DFT results

crystal & space group & method & result \\
\hline
orthorhombic CaCo$_{2}$Ga$_{3}$ & Cmcm, No. 63 & r²SCAN & occupation n_3d per Co atom 7.9; centroid of the occupied Co 3d PDOS (E$_{F}$ = 0) -2.32 eV; occupation n_4s per Ga atom 1.2; centroid of the occupied Ga 4s PDOS (E$_{F}$ = 0) -7.03 eV; occupation n_4p per Ga atom 2.6; centroid of the occupied Ga 4p PDOS (E$_{F}$ = 0) -3.46 eV \\
orthorhombic Na$_{2}$TmReN$_{4}$ & Pmn2$_{1}$, No. 31 & r²SCAN & energy separation between the two highest valence bands 0.00 eV \\